gaseous BCl2(NEtMe), name: dichloro(ethylmethylamino)borane | ωB97M-V//ωB97X-D3(BJ) (remark: not checked against measurements; the ion is at best metastable; a dipole-bound anion wouldn't show in this basis) | EA_adiab -0.75 eV
substitutional N at the O site in a-InGaZnO with In:Ga:Zn = 1:3:2, original O coordination: 1 Ga at 1.79 Å, 2 Zn at 1.94 and 2.10 Å, 1 In at 2.41 Å, electron chemical potential at the CBM, referred to half a molecule each of N2 and O2 | hybrid DFT (HSE06) (remark: a learned potential made the glass; not checked against measurements, and a related check on crystals missed; one site in one model) | E_f (q = -1) 3.87 eV
polar o-ZrO2 with 9.38% of the cations replaced by Sr and 4.69% of the O sites left vacant as compensation, fully relaxed (zero stress), one Zr29Sr3O61 SQS realization, single ferroelectric domain, Voigt axes 1 ∥ long lattice vector and 3 ∥ P counted from fluorite | r2SCAN+rVV10 | clamped-ion piezoelectric constant e33 0.47 C/m2 | internal-strain contribution to the piezoelectric constant e33 -1.71 C/m2 | clamped-ion elastic modulus C33 397 GPa
amorphous SiO2 on β-Ga2O3(010), O atom (bonded to 2 Si at 1.60 Å with an angle of 128°; 6.1 Å into the amorphous SiO2 from the interface) in a stack | r2SCAN ΔSCF on HSE06 geometries (remark: atoms' shifts narrowly missed their lab check; one small model of the interface; includes this model's interface dipole) | O 1s CLS vs. the average BE in the β-Ga2O3 interior 1.21 eV
germanium-I | r2SCAN + 3- and 4-phonon and isotope scattering (remark: not checked against measurements) | average phonon scattering rate at 0.5 THz and 300 K 0.68 ns⁻¹ | average phonon scattering rate at 1 THz and 300 K 3.2 ns⁻¹ | average phonon scattering rate at 1.5 THz and 300 K 8.9 ns⁻¹ | average phonon scattering rate at 2 THz and 300 K 20 ns⁻¹ | average phonon scattering rate at 3 THz and 300 K 58 ns⁻¹ | average phonon scattering rate at 4 THz and 300 K 54 ns⁻¹
gas-phase dissociation AsCl2(NHMe)⁺ → AsCl2 + NHMe⁺ (rearranged) | ωB97M-V//ωB97X-D3(BJ) (remark: not checked against measurements; the ion is at best metastable) | dissociation energy D_0 -0.25 eV
the gas-phase reaction Ta(CH3)3Cl2 → Ta(CH3)3Cl + Cl | a collision-limit estimate on r2SCAN-D4//PBE0-D3(BJ) with Lindemann falloff (remark: not checked against measurements) | log10 of the upper-bound first-order rate constant (s⁻¹) at 300 °C under 100 Pa of N2 -20.9
one lead atom on an unsupported, defect-free hexagonal bilayer of SiO2 | rev-vdW-DF2 on r2SCAN+rVV10 geometries (remark: the same calculation in r2SCAN+rVV10 missed its lab check) | binding energy at the most stable site, relative to the free atom (positive = bound) 0.25 eV | ETS (through-sheet penetration, free atom = 0) 1.71 eV
Cl on O's site in amorphous In-Ga-Zn oxide (In:Ga:Zn = 1:2:1), charge +1, as a chloride ion, with Cl bonded to Zn at 2.17 Å, Ga at 2.24 Å | DFT (r2SCAN) (remark: a learned potential made the glass) | maximum harmonic wavenumber ν̃_max of the defect atoms, host held fixed 318 cm⁻¹ | net Bader charge of that chlorine atom -0.59 e
pair of neutral As and W atoms in vacuum, lowest electronic state found, head-on collision, vs. center-of-mass energy | scalar-relativistic LDA (remark: not checked against measurements; lacks spin-orbit coupling, which matters here) | minimum internuclear distance at a collision energy of 1 eV 1.729 Å | minimum internuclear distance at a collision energy of 3 eV 1.681 Å | minimum internuclear distance at a collision energy of 10 eV 1.564 Å | minimum internuclear distance at a collision energy of 30 eV 1.385 Å | minimum internuclear distance at a collision energy of 100 eV 1.130 Å
bare W(110) surface, reaction Mo(CO)6 → Mo(CO)5* + CO* at a full inhibitor layer of benzaldehyde (bound by benzaldehyde → C7H5O* + ½ H2; 2.0 per nm²), less one molecule per cell,, 1.48 nm² periodic slab, gas held at 10 Pa | transition-state theory on optB88-vdW//r2SCAN+rVV10 (remark: not checked against measurements; from a constrained structure, not a true saddle; with estimated vibrations) | lg(k/s⁻¹) for the reaction starting from the adsorbed state, 250 °C 12.5
gas-phase reaction SeH(OtBu) → Se + tBuOH | PBE0-D3(BJ) | absolute wavenumber of the transition state's imaginary normal mode 1529 cm⁻¹ | length of the Se-H bond being cleaved at the first-order saddle point 1.590 Å | length of the Se-O bond being cleaved at the first-order saddle point 1.980 Å | interatomic distance between oxygen and hydrogen in the transition state, for the bond that forms 1.309 Å
a Si vacancy near the interface of pseudomorphic Si0.75Ge0.25 on Si(001), 3.4 Å into the Si0.75Ge0.25 from interface 1, at a site bonded to 4 Si | hybrid DFT (HSE06) (remark: one site in one model; a metastable level; a nearby site is lower; a lower state of another sort isn't counted; this method missed its lab check; includes rebonding) | vertical charge transition level above the Si0.75Ge0.25 VBM (charge -1 → -2) 0.98 eV | structural relaxation energy after vertical charging, q = -1 to q = -2 0.82 eV | vertical charge transition level above the Si0.75Ge0.25 VBM (charge -2 → -1) 0.49 eV | configuration-coordinate difference ΔQ between the -1 and -2 charge states 10.0 amu^½ Å
the gas-phase reaction CrO2Et2 → CrO2Et + Et | a collision-limit estimate on r2SCAN-D4//PBE0-D3(BJ) (remark: not checked against measurements) | common logarithm of an upper bound on the high-pressure-limit rate constant in s⁻¹ at 200 °C -1.2 | common logarithm of an upper bound on the high-pressure-limit rate constant in s⁻¹ at 300 °C 2.5 | common logarithm of an upper bound on the high-pressure-limit rate constant in s⁻¹ at 400 °C 5.1
dissociation step [Mg(H2PO4)(H2O)5]⁺ = [Mg(HPO4)(H2O)5] + H⁺ (aqueous), ligand, in any protonation state: phosphate | ωB97M-V/SMD//B3LYP-D4 with 12 explicit outer waters (remark: this method missed its lab check; the method's mean absolute error on like measurements is 1.6 log units) | acid dissociation exponent at 25 °C 3.5 | ΔrG° at 25 °C 19.8 kJ/mol
dissociation of gaseous AsO(OH)⁻ into AsO⁻ and OH | ωB97M-V//ωB97X-D3(BJ) (remark: not checked against measurements) | dissociation energy D_0 3.55 eV